Simulation summary

CH3CNHCH3 adsorbed on Ru(0001) | rev-vdW-DF2 | Bader charge on the adsorbate (net): -0.26 e | change in work function due to adsorption of one adsorbate per 1.02 nm²: -0.93 eV | top harmonic vibrational frequency of the adsorbed species: 3272 cm^-1
Mo(HN(CH3)2)(N(CH3)2)3(NH2) adsorbed on Mo/N-terminated β-Mo2N(001) | rev-vdW-DF2 | Bader charge on the adsorbate (net): -0.93 e | change in work function due to adsorption of one adsorbate per 1.62 nm²: -1.46 eV | top harmonic vibrational frequency of the adsorbed species: 3417 cm^-1
Ru(EtCp)2 adsorbed on amorphous HfO2 with 6.7 OH per nm², coverage 0.84 per nm², intact | r2SCAN+rVV10 (remark: one small patch, and a learned potential made the glass) | Bader charge on the adsorbate (net, positive for electron loss): 0.02 e | vacuum level shift ΔE_vac due to adsorption: -0.07 eV
SiH2SiH2 adsorbed on Si-terminated hexagonal MoSi2(10-11) | rev-vdW-DF2 (remark: some starts fell apart, so it may be short-lived) | Bader charge on the adsorbate (net): -0.51 e | change in work function due to adsorption of one adsorbate per 1.07 nm²: -0.36 eV | top harmonic vibrational frequency of the adsorbed species: 2113 cm^-1
RhCl(PF3)2 adsorbed on the Rh(111) surface precovered with 6.4 × 10^14 CH3/cm², 1.57 nm² cell | rev-vdW-DF2 | Bader charge on the adsorbate (net): -0.47 e | ΔΦ_ads: 0.68 eV | top harmonic vibrational frequency of the adsorbed species: 829 cm^-1
CH3CH2CHC adsorbed on Mo(110) | rev-vdW-DF2 (remark: some starts fell apart, so it may be short-lived) | Bader charge on the adsorbate (net): -1.09 e | change in work function due to adsorption of one adsorbate per 1.12 nm²: -0.40 eV | top harmonic vibrational frequency of the adsorbed species: 3011 cm^-1
AlHMe2 adsorbed on bare C54-TiSi2(001), coverage 0.64 per nm², intact | r2SCAN+rVV10 (remark: the thin slab distorts; the surface is metastable, as it has a lower form; at best metastable, as a reacted form is lower in r2SCAN+rVV10) | Bader charge on the adsorbate (net, positive for electron loss): 0.11 e | change in work function on adsorption (ΔΦ): 0.16 eV
EtSH adsorbed on Si(100)-(2×1), with one Cl on each dimer atom, coverage 0.85 per nm², intact | r2SCAN+rVV10 | Bader charge on the adsorbate (net, positive for electron loss): 0.01 e | vacuum level shift ΔE_vac due to adsorption: -0.03 eV
Ir(EtCp) adsorbed on Al/Ir-terminated IrAl(110) | rev-vdW-DF2 | Bader charge on the adsorbate (net): -0.75 e | change in work function due to adsorption of one adsorbate per 1.02 nm²: -1.06 eV | top harmonic vibrational frequency of the adsorbed species: 3155 cm^-1
Ti(CH3C(CH2)CH3)CpCl2 adsorbed on Al-terminated γ-TiAl(110) | rev-vdW-DF2 | Bader charge on the adsorbate (net): -0.91 e | change in work function due to adsorption of one adsorbate per 1.83 nm²: -0.08 eV | top harmonic vibrational frequency of the adsorbed species: 3176 cm^-1
SiF4 on fluorinated alpha-Al2O3(0001) with 15.3 bridge-bonded F per nm², coverage 0.73 per nm², intact | r2SCAN+rVV10 | Bader charge on the adsorbate (net, positive for electron loss): 0.00 e | vacuum level shift ΔE_vac due to adsorption: 0.00 eV
thiophene adsorbed on Co(0001), with a full layer of H in fcc hollows, coverage 1.19 per nm², intact | r2SCAN+rVV10 (remark: at best metastable, as a reacted form is lower in r2SCAN+rVV10) | Bader charge on the adsorbate (net, positive for electron loss): 0.03 e | change in work function on adsorption (ΔΦ): -0.20 eV | absolute Hirshfeld spin moment of the adsorbate: 0.00 μB